Calculated properties

Cs2MoOCl5 (I4mm) by DFT-r2SCAN -> hole conductivity effective mass (directional harmonic mean) 2.909 m0, largest local magnetic moment (spin contribution) 0.481 μ_B
tetragonal CdSnZn$_2$Te$_4$ (I$\bar{4}$), +1.5% [001] uniaxial strain by DFT-HSE06 (remark: without LO-TO splitting) -> top zone-centre optical mode 167 cm⁻¹
NaGaSTe (P-3m1) by vdW-DF3-opt2 -> average volume per atom 26.2 Å³ per atom
tetragonal Cs$_2$SrSnTe$_4$ (I$\bar{4}$2m) by HSE12s -> average volume per atom 43.6 Å³ per atom
Sr2Ca4TeSe5 (C2), +3.38% shear strain between [100] and [010] by SevenNet-l3i5+D3(BJ) (machine-learned potential) -> strain energy 2.473 meV per atom, shear stress τ 0.840 GPa
triclinic Sr$_2$MoWO$_6$ (P$\bar{1}$) by DFT-r2SCAN -> formation energy -2.61 eV/atom
tetragonal Cs$_2$SnCl$_2$I$_2$ (I4/mmm) by PET-OMAD-S+D3(BJ) (machine-learned potential) (remark: without LO-TO splitting) -> top zone-centre optical mode 117 cm⁻¹
tetragonal CuAu$_2$AsS$_4$ (I$\bar{4}$2m), with the lattice vectors of CuAu$_2$AsSe$_4$ by r2SCAN+SOC -> D(E) averaged from about 0.2 eV below to about 0.2 eV above E$_F$ 0.489 states/eV per atom